r²SCAN predicts that PbSrBa2Se4 (P2/m) (+1.5% biaxial strain in the (001) plane) has a lowest optical phonon at the zone centre (negative if imaginary) of 23.92 cm⁻¹, a mean electronic relative permittivity of 5.962 and a long-wavelength refractive index (mean over directions) of 2.442.